Formula	Space group	Case	Theory	Remark	Result
monoclinic Hg2Cd2S3Se	#6	ε_biax = -1.5% in the (010) plane	PET-MAD-S 1.6 (machine-learned potential)	-	E_strain 2.723 meV per atom; ⟨σ∥⟩ (tension positive) -1.100 GPa
rhombohedral H6SeSBr2	#160	ε_biax = -1% in the (0001) plane	MACE-MPA-0+D3(BJ) (machine-learned potential)	-	E_strain 0.271 meV per atom; ⟨σ∥⟩ (tension positive) -0.261 GPa
trigonal Sn6Ge5Si5	#156	under biaxial strain of +2% in the (0001) plane, other dimensions fixed	SOGGA	-	E_strain 9.346 meV per atom; ⟨σ∥⟩ (tension positive) 2.896 GPa
La3LuSc2O9	P3m1	-2% biaxial strain in the (0001) plane	SevenNet-0 (machine-learned potential)	-	E_strain 8.122 meV per atom; ⟨σ∥⟩ (tension positive) -4.690 GPa
tetragonal TaBa2O4	#139	ε_[001] = -0.8%, uniaxial	MACE-MPA-0 (machine-learned potential)	-	E_strain 0.301 meV per atom; stress along the uniaxial loading direction (positive for tension) -0.731 GPa
monoclinic In6S7	#11	ε_biax = -0.75% in the (010) plane	DFT-PBEsol	-	E_strain 0.782 meV per atom; ⟨σ∥⟩ (tension positive) -0.639 GPa
hexagonal NiSrO3	#186	under biaxial strain of -2.25% in the (11-20) plane, other dimensions fixed	DFT-r2SCAN	-	E_strain 9.455 meV per atom; ⟨σ∥⟩ (tension positive) -5.710 GPa
rhombohedral GaAl4Zn3	#166	+3.6% [1-100]/[11-20] shear strain	PET-OMAD-S (machine-learned potential)	-	E_strain 1.562 meV per atom; shearing stress (τ) 0.850 GPa
rhombohedral Al2Ga2BAs5	#160	ε_[0001] = -1.2%, uniaxial	GFN1-xTB (tight binding)	-	E_strain 1.148 meV per atom; stress along the uniaxial loading direction (positive for tension) -1.471 GPa
orthorhombic Ag5PO4F2	#38	ε_[100] = -3%, uniaxial	SevenNet-l3i5+D3(BJ) (machine-learned potential)	-	E_strain 2.351 meV per atom; stress along the uniaxial loading direction (positive for tension) -1.911 GPa
cubic Hg3BeS4	#215	ε_biax = -1.2% in the (001) plane	PET-OMat-S (machine-learned potential)	-	E_strain 1.362 meV per atom; ⟨σ∥⟩ (tension positive) -0.781 GPa
monoclinic benzene (C6H6)	#14	under biaxial strain of +3% in the (001) plane, other dimensions fixed	r2SCAN+D3(BJ)	-	E_strain 0.852 meV per atom; ⟨σ∥⟩ (tension positive) 0.442 GPa
monoclinic Ga2S3	Cc	+2.4% biaxial strain in the (001) plane	PET-OMat-S (machine-learned potential)	-	E_strain 4.428 meV per atom; ⟨σ∥⟩ (tension positive) 1.283 GPa
GeSb6S10	R-3m	-1.5% biaxial strain in the (0001) plane	rev-vdW-DF2	-	E_strain 3.808 meV per atom; ⟨σ∥⟩ (tension positive) -1.689 GPa
monoclinic SnHgCu2STe3	#8	ε_[010] = +3%, uniaxial	PET-OMAD-S (machine-learned potential)	-	E_strain 4.064 meV per atom; stress along the uniaxial loading direction (positive for tension) 1.568 GPa
L12-ordered PtFe3	-	ε_[110] = +1.5%, uniaxial	DFT-r2SCAN	doubtful	E_strain -11.74 meV per atom
TaNO	C2/m	+1.6% biaxial strain in the (100) plane	DFT-r2SCAN	-	E_strain 7.680 meV per atom; ⟨σ∥⟩ (tension positive) 5.870 GPa
Ge5SnS5Se	P3m1	-4.5% biaxial strain in the (10-10) plane	DFT-PBEsol	doubtful: the cells may differ in a second way, such as a distortion that only some of them made, so their differences needn't come from the stated change	E_strain 20.75 meV per atom; ⟨σ∥⟩ (tension positive) -4.433 GPa
rhombohedral Pb4GeS2Se3	#166	under biaxial strain of -1.5% in the (11-20) plane, other dimensions fixed	SevenNet-l3i5 (machine-learned potential)	-	E_strain 4.674 meV per atom; ⟨σ∥⟩ (tension positive) -1.887 GPa
CaMgGe	P-62m	+0.8% uniaxial strain along [0001]	r2SCAN+D3(BJ)	-	E_strain 0.420 meV per atom; stress along the uniaxial loading direction (positive for tension) 0.810 GPa
chalcopyrite-type CuPN2	-	ε_biax = -2.4% in the (001) plane	PET-MAD-S 1.6 (machine-learned potential)	-	E_strain 10.21 meV per atom; ⟨σ∥⟩ (tension positive) -7.363 GPa
TiZrO4	C2/m	-1.5% uniaxial strain along [001]	rigid-ion Morse (force field)	-	E_strain 1.851 meV per atom; stress along the uniaxial loading direction (positive for tension) -2.950 GPa
tetragonal Sn2LaKO6	#121	ε_biax = -2% in the (001) plane	DFT-PBEsol	-	E_strain 9.870 meV per atom; ⟨σ∥⟩ (tension positive) -5.866 GPa
cubic ScF3	#221	-3% strain along the [110] axis, no transverse cell relaxation	DFT-PBEsol	-	E_strain 8.470 meV per atom; stress along the uniaxial loading direction (positive for tension) -4.954 GPa